Computed values

Within r²SCAN, an H atom (of a hydroxyl; nearest O at 0.966 and 2.37 Å; its O has Ga at 1.81 Å (which has 4 O), Zn at 1.98 Å (4 O)) at interstitial H (charge +1; as a hydroxyl; nearest metals Ga at 2.4 Å, Zn at 2.6 Å, Ga at 3.2 Å, In at 3.2 Å and Ga at 3.4 Å) in amorphous InGaZnO4 of low density (4.75 g/cm³) (remark: such values missed their lab check, which had only other elements; a learned potential made the glass; includes a lasting rearrangement of the glass) is found to have a ²H NMR quadrupolar coupling parameter C_Q of 0.295 MHz and an asymmetry parameter of the nuclear quadrupole interaction of 0.08.